Calculated properties

CrTiO5 (P4/n, No. 85) by r2SCAN+rVV10 => mass per unit volume 3.60 g/cm3, energy of cohesion 5.66 eV atom⁻¹
Mg2PtCd (Fm-3m, No. 225) by DFT (r2SCAN) => mass per unit volume 8.46 g/cm3, energy of cohesion 3.07 eV atom⁻¹, DOS(EF) 0.279 per eV per atom
In(HCO2)2(OH) (I-42d, No. 122) by DFT (r2SCAN) => mass per unit volume 3.09 g/cm3, formation energy with respect to competing phases 92 meV atom⁻¹, energy of cohesion 4.69 eV atom⁻¹
Bi2MgTiO6 (R3) by DFT (r2SCAN) => mass per unit volume 7.72 g/cm3, formation energy with respect to competing phases 14 meV atom⁻¹, energy of cohesion 5.05 eV atom⁻¹